Formula & Symmetry & Theory & Crystal density [g/cc] & Decomposition energy (negative if stable) [meV atom⁻¹] \\
\hline
Fe$_{7}$(AsO$_{4}$)$_{6}$ & No. 2 & r2SCAN+U & 4.48 & -8 \\